Calculated properties

Task: estimate the HSE06 result for Sr-site Ca (next to 7 Zn) in Sr4MgZn3 (Pmm2) (1 of 16 replaced).
Answer: DOS near EF (about ±0.4 eV) 0.753 states/eV per atom

Task: estimate the HSE06 result for RuRh7Pt4 (P-3m1).
Answer: DOS near EF (about ±0.4 eV) 1.001 states/eV per atom

Task: estimate the r2SCAN+SOC result for a neutral Y vacancy in Mg3Y3PtCuAl (P3) (27-atom cell).
Answer: DOS near EF (about ±0.4 eV) 0.665 states/eV per atom

Task: estimate the HSE06 result for Cl-site S in La3Ga4Cl (I4/mcm) (1 of 4 replaced).
Answer: DOS near EF (about ±0.4 eV) 0.258 states/eV per atom

Task: estimate the LDA result for neutral Si on the Ge site in Ti2SiGe (Pmmm) (32-atom simulation cell).
Answer: DOS near EF (about ±0.4 eV) 0.660 states/eV per atom

Q: What does HSE06 give for neutral Sc on the Zn site in Sc2RhZn (Fm-3m) (32-atom simulation cell)?
A: The DOS near EF (about ±0.4 eV) is 0.499 states/eV per atom.

Q: What does PBEsol give for MnPd2Au (P4/mmm)?
A: The DOS near EF (about ±0.4 eV) is 0.500 states/eV per atom, the spin polarization P close to the Fermi level is 17.74 %, the G_Hill is 74.14 GPa, the Young's modulus E in the Hill approximation is 195.5 GPa, the elastic stiffness constant C11 is 242.9 GPa and the elastic stiffness constant C12 is 133.9 GPa.

Task: estimate the rVV10 result for a neutral Se vacancy (site 4 of 8) in NbWMo2Se8 (Cm) (24-atom cell).
Answer: DOS near EF (about ±0.4 eV) 0.456 states/eV per atom

Task: estimate the PBEsol+SOC result for VNbO4 (C2/m).
Answer: DOS near EF (about ±0.4 eV) 0.486 states/eV per atom, maximum site-projected spin moment 1.748 μB and magnitude of the largest atomic orbital magnetic moment 0.065 μB

Q: What does r2SCAN give for Ni-site Au (next to 12 Ni) in Fe2Ni5 (R-3m) (Au doping level: 5%)?
A: The DOS near EF (about ±0.4 eV) is 0.974 states/eV per atom, the spin polarization P close to the Fermi level is -70.83 %, the total magnetic moment per cell is 36.29 μB and the maximum site-projected spin moment is 2.928 μB.

Q: What does PBEsol give for Sc-site Zr (site 1 of 3) in MgSc3Pt2 (Pmc21) (1 of 12 replaced)?
A: The DOS near EF (about ±0.4 eV) is 0.817 states/eV per atom.

Task: estimate the PBEsol result for a neutral Pt vacancy (next to 2 Hf and 10 Pt) in HfPt8 (I4/mmm) (27-atom simulation cell).
Answer: DOS near EF (about ±0.4 eV) 0.795 states/eV per atom

Task: estimate the PBEsol result for a neutral W vacancy (next to 9 Nb and 5 W) in Nb4W3 (P1) (35-atom simulation cell) (remark: doubtful: it relaxed to a cell whose proportions differ from the given one's by over 8%).
Answer: DOS near EF (about ±0.4 eV) 0.829 states/eV per atom

Q: What does HSE12s give for Ir2CoNiRh2Al8 (Imm2)?
A: The DOS near EF (about ±0.4 eV) is 0.298 states/eV per atom and the mixing enthalpy with respect to Amm2 IrCoRhAl4 and Amm2 IrNiRhAl4 is -1.093 meV per atom.

Q: What does PBEsol give for a neutral Mn vacancy in MnRhAsO (P4/nmm) (32-atom simulation cell)?
A: The DOS near EF (about ±0.4 eV) is 0.294 states/eV per atom, the spin polarization P close to the Fermi level is 19.51 %, the total magnetic moment per cell is 5.149 μB and the maximum site-projected spin moment is 3.854 μB.

Task: estimate the r2SCAN result for Ba3Sr3AgZn2 (P31m).
Answer: DOS near EF (about ±0.4 eV) 1.195 states/eV per atom

Q: What does HSE06 give for a neutral Ni-on-Cu antisite (site 2 of 3) in Ni4Cu3Al (Pmm2) (32-atom cell)?
A: The DOS near EF (about ±0.4 eV) is 0.484 states/eV per atom.

Q: What does r2SCAN+rVV10 give for a neutral Ga-on-Al antisite in Hf2Ga2Al (Fdd2) (30-atom cell)?
A: The DOS near EF (about ±0.4 eV) is 0.446 states/eV per atom.

Task: estimate the PBEsol result for a neutral Ag vacancy (site 2 of 2) in Ag3Sn (I4/mmm) (32-atom simulation cell) (remark: doubtful).
Answer: DOS near EF (about ±0.4 eV) 0.275 states/eV per atom

Task: estimate the HSE06 result for Sn substituting for Te in PtTe2 (P-3m1) (2.78% Sn).
Answer: DOS near EF (about ±0.4 eV) 0.249 states/eV per atom

Q: What does WC give for a neutral interstitial C atom in Sc14HfTi (Amm2) (32-atom simulation cell)?
A: The DOS near EF (about ±0.4 eV) is 1.607 states/eV per atom.

Q: What does SOGGA give for neutral Ti on the Mn site in TiMnCo4 (F-43m) (24-atom simulation cell)?
A: The DOS near EF (about ±0.4 eV) is 1.220 states/eV per atom, the spin polarization P close to the Fermi level is -36.17 %, the total magnetic moment per cell is 24.67 μB and the maximum site-projected spin moment is 3.271 μB.

Q: What does SG4 give for Hf4CoBi2 (C2/c)?
A: The DOS near EF (about ±0.4 eV) is 0.789 states/eV per atom.

Q: What does PBEsol give for Fe3Ru5Co2Ni4 (Amm2) (remark: doubtful)?
A: The DOS near EF (about ±0.4 eV) is 1.299 states/eV per atom, the spin polarization P close to the Fermi level is -4.60 % and the maximum site-projected spin moment is 2.226 μB.